Computed values

When the reaction Ni(CH2CHCH2)(Cp)* → Ni(CH2CHCH2)* + (Cp)* on Al/Ni-terminated NiAl(110) precovered with 12.8 Al per nm² (lateral cell area: 0.94 nm²) is calculated with rev-vdW-DF2 (remark: the barrier may be far too high, as the path may not begin at the reactant's lowest pose; the saddle has no imaginary mode on a rigid slab; DFT didn't follow the whole path), the ZPE correction to the forward barrier is 0.04 eV.